Simulation summary

Crystal  System  Functional  Remark  Quadrupole coupling C_Q of ¹⁷O [MHz]
non-crystalline InGaZnO$_4$  O atom (bonded to 1 In, 1 Ga and 2 Zn; 3.10 Å from the defect) at interstitial H (charge +1; as a hydroxyl; nearest metals Zn at 2.3 Å, Zn at 2.3 Å, Zn at 2.6 Å, Zn at 2.6 Å and In at 2.8 Å)  HSE06 on r²SCAN geometries  such values missed their lab check; a learned potential made the glass  4.00